Rb8Sb2Se [Immm, No. 71]
functional: r2SCAN+rVV10
mean Bader charge (Rb): 0.70 e
mean Bader charge (Sb): -2.01 e
mean Bader charge (Se): -1.55 e

Ba3Ag2Au [Cmmm, No. 65]
functional: r²SCAN
mean Bader charge (Ba): 1.17 e
mean Bader charge (Ag): -1.07 e
mean Bader charge (Au): -1.35 e

Sc2P [Pnma]
functional: r²SCAN
mean Bader charge (Sc): 1.16 e
mean Bader charge (P): -2.32 e

Rb3ScF6 [Fm-3m, No. 225]
functional: r²SCAN
mean Bader charge (Rb): 0.92 e
mean Bader charge (Sc): 2.23 e
mean Bader charge (F): -0.83 e

Y2Cu3ZnAl4 [P-4m2, No. 115]
functional: r²SCAN
mean Bader charge (Y): 1.67 e
mean Bader charge (Cu): -2.10 e
mean Bader charge (Zn): -1.19 e
mean Bader charge (Al): 1.04 e

Sr2SbI [R-3m, No. 166]
functional: r2SCAN+rVV10
mean Bader charge (Sr): 1.44 e
mean Bader charge (Sb): -2.00 e
mean Bader charge (I): -0.88 e

Ni7SbP2 [I4/mmm, No. 139]
functional: r²SCAN
mean Bader charge (Ni): 0.08 e
mean Bader charge (Sb): 0.25 e
mean Bader charge (P): -0.39 e

Sr3Au9Ga2 [Immm, No. 71]
functional: r²SCAN
mean Bader charge (Sr): 1.47 e
mean Bader charge (Au): -0.59 e
mean Bader charge (Ga): 0.47 e

VNi4Zn3 [P4/mmm]
functional: r²SCAN
mean Bader charge (V): 0.89 e
mean Bader charge (Ni): -0.38 e
mean Bader charge (Zn): 0.21 e

Na2ZrI6 [R-3, No. 148]
functional: r2SCAN+rVV10
mean Bader charge (Na): 0.86 e
mean Bader charge (Zr): 2.06 e
mean Bader charge (I): -0.63 e

Sc2NbCu [P4/mmm, No. 123]
functional: r²SCAN
mean Bader charge (Sc): 1.34 e
mean Bader charge (Nb): -1.24 e
mean Bader charge (Cu): -1.44 e

Sr3Pd2O5 [Immm, No. 71]
functional: r²SCAN
mean Bader charge (Sr): 1.57 e
mean Bader charge (Pd): 0.75 e
mean Bader charge (O): -1.24 e

Ba2AuAl7 [P4mm]
functional: r²SCAN
mean Bader charge (Ba): 1.16 e
mean Bader charge (Au): -2.55 e
mean Bader charge (Al): 0.03 e

K4TlNp3O12 [Im-3m, No. 229]
functional: r2SCAN+U
mean Bader charge (K): 0.87 e
mean Bader charge (Tl): 1.31 e
mean Bader charge (Np): 2.81 e
mean Bader charge (O): -1.10 e

Ra3SrCa2W2O12 [R3, No. 146]
functional: r²SCAN
mean Bader charge (Ra): 1.63 e
mean Bader charge (Sr): 1.66 e
mean Bader charge (Ca): 1.58 e
mean Bader charge (W): 3.12 e
mean Bader charge (O): -1.33 e

C3H16As2N2O8 [C2/c, No. 15]
functional: r2SCAN+rVV10
mean Bader charge (C): 0.20 e
mean Bader charge (H): 0.38 e
mean Bader charge (As): 2.82 e
mean Bader charge (O): -1.24 e
mean Bader charge (N): -1.17 e

YCo2Ga5 [Immm, No. 71]
functional: r²SCAN
mean Bader charge (Y): 1.72 e
mean Bader charge (Co): -0.73 e
mean Bader charge (Ga): -0.05 e

RuRh3Pt12 [P4/mmm, No. 123]
functional: r²SCAN
mean Bader charge (Ru): 0.58 e
mean Bader charge (Rh): 0.26 e
mean Bader charge (Pt): -0.11 e

Na2ZnH4 [Pnma, No. 62]
functional: r²SCAN
mean Bader charge (Na): 0.86 e
mean Bader charge (Zn): 0.58 e
mean Bader charge (H): -0.58 e

CuPdRhS4 [Imma, No. 74]
functional: r²SCAN
mean Bader charge (Cu): 0.61 e
mean Bader charge (Pd): 0.60 e
mean Bader charge (Rh): 0.65 e
mean Bader charge (S): -0.46 e

Tl3Cu2NiBr9 [P-3m1]
functional: r2SCAN+U+rVV10
mean Bader charge (Tl): 0.75 e
mean Bader charge (Cu): 0.75 e
mean Bader charge (Ni): 0.98 e
mean Bader charge (Br): -0.53 e

AgCoPuCl6 [P-31c, No. 163]
functional: r2SCAN+U
mean Bader charge (Ag): 0.67 e
mean Bader charge (Co): 1.28 e
mean Bader charge (Pu): 2.07 e
mean Bader charge (Cl): -0.67 e

Tl3Mn2ScTe6 [C2/m, No. 12]
functional: r2SCAN+rVV10
mean Bader charge (Tl): 0.45 e
mean Bader charge (Mn): 0.98 e
mean Bader charge (Sc): 1.68 e
mean Bader charge (Te): -0.83 e

C10H18CoN2O8 [P21/c, No. 14]
functional: r2SCAN+rVV10
mean Bader charge (N): -1.31 e
mean Bader charge (H): 0.20 e
mean Bader charge (Co): 1.46 e
mean Bader charge (C): 0.77 e
mean Bader charge (O): -1.26 e

TiTaMn2 [Fm-3m]
functional: r²SCAN
mean Bader charge (Ti): 1.27 e
mean Bader charge (Ta): 0.47 e
mean Bader charge (Mn): -0.87 e

Sr4Ir6O19 [I23, No. 197]
functional: r²SCAN
mean Bader charge (Sr): 1.67 e
mean Bader charge (Ir): 2.07 e
mean Bader charge (O): -1.01 e

La2MoN4 [P21/c]
functional: r²SCAN
mean Bader charge (La): 1.98 e
mean Bader charge (Mo): 2.10 e
mean Bader charge (N): -1.51 e

NaAu3HfTe4 [P-43m]
functional: r2SCAN+rVV10
mean Bader charge (Na): 0.83 e
mean Bader charge (Au): -0.34 e
mean Bader charge (Hf): 1.76 e
mean Bader charge (Te): -0.39 e

Pd2AgBi [P4/mmm, No. 123]
functional: r²SCAN
mean Bader charge (Pd): -0.28 e
mean Bader charge (Ag): 0.06 e
mean Bader charge (Bi): 0.51 e

Ti4Pt2Cu3 [P-3m1, No. 164]
functional: r²SCAN
mean Bader charge (Ti): 1.38 e
mean Bader charge (Pt): -1.98 e
mean Bader charge (Cu): -0.52 e

SrRhIrSi2 [I-4m2, No. 119]
functional: r²SCAN
mean Bader charge (Sr): 1.39 e
mean Bader charge (Rh): -0.88 e
mean Bader charge (Ir): -1.62 e
mean Bader charge (Si): 0.56 e

C15H11NOS2 [P-1, No. 2]
functional: r2SCAN+rVV10
mean Bader charge (C): 0.09 e
mean Bader charge (H): 0.06 e
mean Bader charge (O): -1.18 e
mean Bader charge (N): -1.25 e
mean Bader charge (S): 0.22 e